Computed values

Cd2InSbO6 (space group R3) by PBEsol+D3(BJ) => effective mass of electrons 0.14 m_0
Ba2SOCl2 (space group C2) by PBEsol+D3 => effective mass of electrons 1.00 m_0
C28H12F4N4O2S2 (space group P-1), P = 4 GPa by HSE06+D3 (remark: doubtful) => effective mass of electrons 1.30 m_0
C10H10I4N2Pt (space group C2/m) by HSE06+D3(BJ) => effective mass of electrons 3.02 m_0
MgVO3 (space group Cmcm) by PBEsol (remark: doubtful) => effective mass of electrons 2.15 m_0
CdH2F4 (space group Fddd) by vdW-DF2 => effective mass of electrons 0.49 m_0
CO2 (space group P42/mnm), P = 0.5 GPa by PBEsol+D3 => effective mass of electrons 0.75 m_0
HfZr2S3Se3 (space group Cm), -0.8% isotropic strain within the (001) plane by r2SCAN+D3(BJ) (remark: doubtful) => effective mass of electrons 0.57 m_0
Sc2Ga4AlInO12 (space group C2), uniaxially strained by +1% along [100] by r²SCAN => effective mass of electrons 0.35 m_0
tetragonal scheelite LuNbO4, +0.8% isotropic strain within the (001) plane by HSE06 => effective mass of electrons 2.11 m_0
ZnSiO3 (space group Amm2) by r²SCAN => effective mass of electrons 0.43 m_0
C9H5N (space group P-1), -0.75% isotropic strain within the (001) plane by rVV10 (remark: doubtful) => effective mass of electrons 1.31 m_0
YNbO4 (space group P-4m2) by r²SCAN (remark: doubtful) => effective mass of electrons 0.69 m_0
AgLiWO4 (space group C2), C2 atomic arrangement by PBEsol (remark: doubtful: the gap is so narrow that the bands may be inverted) => effective mass of electrons 2.62 m_0
Cd4HfSiO8 (space group P2/m) by SOGGA11 => effective mass of electrons 0.26 m_0
TlGeS3 (space group P-31m) by r2SCAN+D3(BJ) => effective mass of electrons 0.16 m_0